Calculated properties

## hydroxylated (0001) face of La$_2$O$_3$ in the hexagonal phase with an areal density of 10.0 OH per nm², band of the O-H stretch of hydrogen-bonded OH bonded to Hf and two La (one mode per cell) at the reacting site after the step O-H* + HfCl4 → O-HfCl3* + HCl, lateral cell size 1.2 nm²
r²SCAN+rVV10 results
remark: such values missed their lab check in r2SCAN+rVV10; one of several forms of this termination; the product may have lower forms; rough for a hydrogen-bonded group
anharmonicity-corrected wavenumber (Morse model): 3403 1/cm

## α-cristobalite SiO$_2$(101) surface with 4.9 single silanol groups per nm², band of the O-H stretch of hydrogen-bonded OH bonded to Hf (one mode per cell) at the reacting site before the step O-Hf(C5H5)(OH)2* + H2O → O-Hf(OH)3* + CpH (earlier: HfCp(NMe2)3 binds at O-H and loses NMe2 as HNMe2, then H2O replaces the grafted group's NMe2 with OH, releasing HNMe2 (twice)), lateral cell size 1.6 nm²
r²SCAN+rVV10 results
remark: such values missed their lab check in r2SCAN+rVV10; rough for a hydrogen-bonded group
anharmonicity-corrected wavenumber (Morse model): 3458 1/cm